First-principles data

HfZr<sub>2</sub>Se<sub>6</sub> (P-31m, no. 162); r2SCAN+rVV10; magnetic moment per atom: 0.00 μ_B/atom
Rb<sub>24</sub>Th<sub>12</sub>Se<sub>37</sub> (P1, no. 1); r2SCAN+rVV10; B<sub>0</sub>: 31 GPa
SiO<sub>2</sub>S (R-3m, no. 166); DFT (r2SCAN); formation energy per atom: -2.22 eV/atom
CaAlSiH (P3m1, no. 156); DFT (r2SCAN); density ρ: 2.29 g/cm³; energy above the convex hull of competing phases: 5 meV atom⁻¹; cohesive energy E<sub>c</sub>: 3.64 eV/atom
ordered Cd<sub>0.375</sub>Zn<sub>0.625</sub>Br<sub>2</sub> (P2/m, no. 10); r2SCAN+rVV10; mean atomic volume: 26.4 Å³ per atom
SrCu2O3 (Cmmm); r2SCAN+U+rVV10; magnetic moment per atom: 0.00 μ_B/atom
AgZn<sub>2</sub>BO<sub>4</sub> (I-42m, no. 121); strained cells' stresses (r2SCAN); longitudinal modulus C<sub>L</sub> as entered in AMSET: 230 GPa
Sr<sub>4</sub>Ta<sub>3</sub>VO<sub>12</sub> (R-3, no. 148), (0001) slab; DFT (r2SCAN); E<sub>surf</sub>: 1.30 J/m2
YGeSbTe<sub>4</sub> (Cm, no. 8); r2SCAN's bands fitted to HSE06's (with spin-orbit coupling); HSE06+SOC band gap of the bands used: 0.77 eV
nickelskutterudite (NiAs<sub>3</sub>); DFT (r2SCAN); calculated E<sub>gap</sub>: 0.00 eV
ScAsS (P3m1, no. 156), (0001) slab; DFT (PBEsol); E<sub>surf</sub>: 0.06 J/m2
Tm2GaAs2 (P4/nmm), no spin; DFT (r2SCAN); mean atomic volume: 22.6 Å³ per atom